First-principles data

| Formula | Symmetry | System | Theory | Remark | Result |
|---|---|---|---|---|---|
| SrSiAs2 | I-42d | - | r2SCAN | - | electron effective mass 0.39 m_e |
| AlGa3P2As2 | No. 35 | - | HSE06 | - | calculated largest energy gap near the Fermi level 1.917 eV; calculated occupied-unoccupied gap 1.917 eV |
| AlSiCN | No. 156 | - | HSE06 | - | calculated largest energy gap near the Fermi level 4.416 eV; calculated occupied-unoccupied gap 4.416 eV |
| Nb4B2SnGe (11-20) | No. 187 | thickness t = 8.2 Å | r2SCAN | - | E_vac − E_F 3.9 eV |
| cubic perovskite SrSiO3 | - | S dopant on an O site, 1 in every 24 substituted | r2SCAN | - | substitution energy E_sub 5.5 eV |
| Bi2Li3Na2Cs | No. 156 | - | PBEsol | - | average volume per atom 32 A^3/atom |
| CdBr2 | No. 166 | freestanding sheet, 3-layer-thick film | r²SCAN+rVV10 | - | ionization potential 7.6 eV |
| Ni2V4P3 (010) | No. 38 | thickness t = 10.5 Å | HSE06 | doubtful: it includes the strain energy of another functional's geometry | surface energy γ 2.2 J m-2 |
| CoAuNa2O4 | No. 38 | neutral O self-interstitial, 32-atom host supercell, chemical potentials taken from the elemental phases | r²SCAN+rVV10 | not the ground state; doubtful | energy of formation 0.3 eV |
| Au2Ba3Ge4 | - | film, in (001) orientation,, thickness t ≈ 9 Å (ordered-cell indices) | PBEsol | - | E_vac − E_F 3.3 eV |
| YSc2InN4 | Imma | - | HSE06 | - | calculated E_g (direct) 1.880 eV |
| Sr2AsCl | R-3m | (11-20) surface, 11.1 Å film | PBEsol | - | ionization potential 3.5 eV |
| Ba5P4 | Cmce | (001) surface, 8.3 Å film | r2SCAN | - | surface energy γ 0.4 J m-2 |
| Ir3Rh | Pm-3m | (111) surface, 4.4 Å film | PET-MAD-S 1.6 (machine-learned potential) | - | surface energy γ 2.5 J m-2 |
| B20 NiSi (001) | No. 198 | thickness t = 6.7 Å | r2SCAN | - | surface energy γ 1.0 J m-2 |
| NiTiBaAs2 | - | film, in (100) orientation,, ~12 Å thick, outermost Ti replaced by Ta | HISS | doubtful: this k-mesh is coarse for a metal | E_vac − E_F 3.7 eV |